compound  system  theory  remark  result
a shorted capacitor of wurtzite Al0.67Sc0.33N (0001) between Al(111) electrodes  8 cation planes thick, ordered alloy with zigzag chains of the rarer cation, fcc Al strained to fit the film, abrupt single-domain model, with 1/3 N removed for each outermost cation at its top interface  LDA on r²SCAN+rVV10 geometries  not checked against measurements; an electrode reconstructed; a band edge may be pinned at the Fermi level  change in mean electron barrier of both interfaces on polarization reversal (P_up − P_down) -0.22 eV
orthorhombic (Pca2_1) Hf0.5Zr0.5O2(001) ferroelectric capacitor with Mo(110) electrodes at zero bias  ordered-alloy slab of 8 cation planes, bcc Mo strained to fit the slab, abrupt single-domain approximation, polarization with respect to cubic fluorite, 1/2 O introduced per terminating cation at the upper interface  LDA on r²SCAN+rVV10 geometries  not checked against measurements  change in mean electron barrier of both interfaces on polarization reversal (P_up − P_down) 0.14 eV; ΔE (P_up state minus P_down state) -0.16 J/m²